First-principles data

## AgAu5Sn2 (Pm), on the lattice of AgCu5Sn2
DFT-PBE results
electronic density of states near the Fermi level (within about 0.2 eV): 0.252 states/eV per atom